Calculated properties

crystal  case  theory  remark  isotropic HFCC of ²⁹Si [MHz]  anisotropic part b of the silicon-29 hyperfine interaction (where A∥ = a + 2b) [MHz]
c-Si  substitutional Mn, charge -1, spin 2, about Cs symmetry, nucleus: Si with 4 Si at 2.33 to 2.36 Å, 3.89 Å from the atom with the most spin, mean of 2 alike  DD-PBE0 on HSE06 geometries  may be spin-contaminated; the isotropic part lacks core polarization  -6.00  -0.58